DFT results

β-Al0.75Ga1.25O3/β-Al1.5In0.5O3 on β-Ga2O3(010)
functional: a dielectric-dependent hybrid+SOC
remark: this method failed a lab check: barrier for holes
valence band step from β-Al1.5In0.5O3 to β-Al0.75Ga1.25O3: 0.255 eV

Ge/AlAs0.9375P0.0625 on Ge(110)
functional: HSE06+SOC
valence band step from AlAs0.9375P0.0625 to Ge: 1.29 eV
theoretical energy gap of Ge: 0.716 eV
theoretical energy gap of AlAs0.9375P0.0625: 1.98 eV

β-AlGaO3/β-In0.25Ga1.75O3 on β-Ga2O3(001)
functional: a dielectric-dependent hybrid+SOC
remark: this method failed a lab check: barrier for holes
valence band step from β-In0.25Ga1.75O3 to β-AlGaO3: -0.116 eV

LaScO3/Y0.5Bi0.5Al0.25Sc0.75O3 on GdScO3(001)
functional: a dielectric-dependent hybrid+SOC
valence band step from Y0.5Bi0.5Al0.25Sc0.75O3 to LaScO3: -0.972 eV
theoretical energy gap of LaScO3: 6.21 eV
theoretical energy gap of Y0.5Bi0.5Al0.25Sc0.75O3: 4.06 eV

Mg0.25Zn0.75O/Mg0.125Zn0.875O on GaN(0001)
functional: HSE06+SOC
remark: this method failed a lab check: barrier for holes
valence band step from Mg0.125Zn0.875O to Mg0.25Zn0.75O: -0.108 eV

InP0.9375Sb0.0625/Hg0.4375Cd0.5625S on InP0.9375Sb0.0625(110)
functional: HSE06+SOC
valence band step from Hg0.4375Cd0.5625S to InP0.9375Sb0.0625: 0.640 eV
theoretical energy gap of InP0.9375Sb0.0625: 1.11 eV
theoretical energy gap of Hg0.4375Cd0.5625S: 1.23 eV

Ge/AlAs on Ge(110)
functional: HSE06+SOC
valence band step from AlAs to Ge: 1.26 eV
theoretical energy gap of Ge: 0.716 eV
theoretical energy gap of AlAs: 1.97 eV
measured: the interface of Ge with AlAs: valence band offset = 0.95 eV (Ge's edge is the higher)

Zn0.5625Cd0.4375Se/In0.8125Ga0.1875As0.375P0.625 on InP(110)
functional: HSE06+SOC
valence band step from In0.8125Ga0.1875As0.375P0.625 to Zn0.5625Cd0.4375Se: -0.634 eV
theoretical energy gap of Zn0.5625Cd0.4375Se: 1.76 eV
theoretical energy gap of In0.8125Ga0.1875As0.375P0.625: 1.05 eV

β-Al0.25In0.5Ga1.25O3/β-Ga2O3 on β-Ga2O3(010)
functional: a dielectric-dependent hybrid+SOC
remark: this method failed a lab check: barrier for holes
valence band step from β-Ga2O3 to β-Al0.25In0.5Ga1.25O3: 0.153 eV

β-Al0.5In0.5GaO3/β-AlIn0.5Ga0.5O3 on β-Al0.75In0.5Ga0.75O3(010)
functional: a dielectric-dependent hybrid+SOC
remark: this method failed a lab check: barrier for holes
valence band step from β-AlIn0.5Ga0.5O3 to β-Al0.5In0.5GaO3: 0.250 eV

BaTiO3/Ba0.5Sr0.5TiO3 on Ba0.5Sr0.5TiO3(001)
functional: a dielectric-dependent hybrid+SOC
valence band step from Ba0.5Sr0.5TiO3 to BaTiO3: 0.00498 eV
theoretical energy gap of BaTiO3: 3.20 eV
theoretical energy gap of Ba0.5Sr0.5TiO3: 3.29 eV

Ba0.5Pb0.5SnO3/La0.5Bi0.5In0.25Lu0.75O3 on SrZrO3(001)
functional: a dielectric-dependent hybrid+SOC
valence band step from La0.5Bi0.5In0.25Lu0.75O3 to Ba0.5Pb0.5SnO3: -0.881 eV
theoretical energy gap of Ba0.5Pb0.5SnO3: 3.02 eV
theoretical energy gap of La0.5Bi0.5In0.25Lu0.75O3: 4.02 eV